r2SCAN gives Sc₂B₃C [#51] an energy of formation of -0.82 eV per atom.
r2SCAN+rVV10 predicts that HfAgCsSe₂S [#11] has a density of 6.30 g/cm³, an energy above competing phases of -24 meV/atom and a cohesive energy of 4.53 eV/atom.